Computed values

DFT-HSE06 gives the (1-11) surface of CaMn4Si5O15 (P-1) (ending in O over Mn (out of MnSiO2), O (out of MnO), Mn (out of MnO), SiO2 (out of MnSiO2), O and O, from the bulk band edges) an ionization energy of 6.1 eV. DFT-r2SCAN predicts that Hf3TiO8(10-2) surface (P-1) (terminated by 5 O over Hf2O, from the bulk band edges) has an ionization energy of 6.5 eV. r2SCAN+U gives the (11-20) surface of SrMnF6 (R-3m) (ending in 2 F over SrMnF2, from the bulk band edges) an ionization energy of 9.6 eV. DFT-HSE06 gives SrSbF5(011) surface (Pbcm) (terminated by F over 2 F, from the bulk band edges) an ionization energy of 7.8 eV. DFT-r2SCAN gives Tl6TeO6(11-20) surface (R-3) (terminated by Tl over O, from the bulk band edges) an ionization energy of 4.8 eV. DFT-HSE06 gives MgBeSi2P4(110) surface (I-4) (terminated by P over BeSi, from the bulk band edges) an ionization energy of 6.3 eV. DFT-HSE06 gives MgCd2Se2S(310) surface (Cmc21) (terminated by CdSe over MgCdSeS, from the bulk band edges) an ionization energy of 6.7 eV. DFT-r2SCAN predicts that SrEr2S4(001) surface (Pnma) (terminated by S over S and Sr, from the bulk band edges) (remark: 4f levels left out) has an ionization energy of 6.0 eV. DFT-HSE06 gives Na2Li2B2O5(001) surface (Cmcm) (terminated by half a plane of Na over Li, from the bulk band edges) an ionization energy of 5.0 eV. DFT-HSE06 gives L-antimony(III) oxyfluoride(101) surface (terminated by F over Sb, from the bulk band edges) an ionization energy of 6.0 eV. DFT-r2SCAN gives the (01-12) surface of AgCoS2 (R-3m) (ending in S over AgCo, from the bulk band edges) an ionization energy of 5.6 eV. DFT-r2SCAN predicts that PbFCl-type calcium fluorochloride(103) surface (terminated by CaCl over F, from the bulk band edges) has an ionization energy of 7.4 eV. DFT-r2SCAN predicts that SrMgB2O5(10-1) surface (P21/c) (terminated by half a plane of Sr over Mg, O, O, O, B4O4, O, O, O, Mg and 2 Sr, from the bulk band edges) has an ionization energy of 5.0 eV. r2SCAN+rVV10 predicts that the (01-1) surface of C24H24Cl6Cu2N4O8 (P-1) (ending in Cl over HCl, Cl, half a plane of C2H2, CH2 and H, from the bulk band edges) has an ionization energy of 5.5 eV. DFT-HSE06 predicts that a (01-12) slab of TiBr2 (titanium dibromide) (P-3m1) (terminated by Br over Ti, from the bulk band edges) has an ionization energy of 5.1 eV. DFT-HSE06 predicts that Na3AlP2(121) surface (Ibam) (terminated by Na over Na and NaAl, from the bulk band edges) has an ionization energy of 3.6 eV. r2SCAN+U gives YMn3Al4O12(211) surface (Im-3) (terminated by O over YAl (out of YMnAl2), O, O and O, from the bulk band edges) an ionization energy of 6.5 eV. DFT-r2SCAN gives the (11-20) surface of Cu3TeS3Cl (R3m) (ending in half a plane of S over Cu, from the bulk band edges) an ionization energy of 5.4 eV. DFT-r2SCAN predicts that Cu2Ga2Se3S(001) surface (C2) (terminated by Se over Ga, from the bulk band edges) has an ionization energy of 5.2 eV. DFT-HSE06 gives the (001) surface of Y7ScO12 (C2/c) (ending in YO2 over YScO2, from the bulk band edges) an ionization energy of 6.1 eV. DFT-HSE06 predicts that HfTi2Pd4Sb4(101) surface (I-42m) (terminated by Pd over TiSb, from the bulk band edges) has an ionization energy of 4.5 eV. r2SCAN+rVV10 gives a (170) slab of ZrS3 (zirconium trisulfide) (Cmcm) (terminated by S over S, Zr, S, S, S, S, Zr, S and Zr, from the bulk band edges) an ionization energy of 6.0 eV. DFT-r2SCAN gives a (001) slab of NaAlF4 (sodium tetrafluoroaluminate) (Cmcm) (terminated by half a plane of F over NaAlF, from the bulk band edges) an ionization energy of 10.3 eV. DFT-r2SCAN predicts that a (100) slab of CuTiF6 (copper(II) hexafluorotitanate) (P-1) (terminated by half a plane of Cu over F, from the bulk band edges) has an ionization energy of 8.1 eV.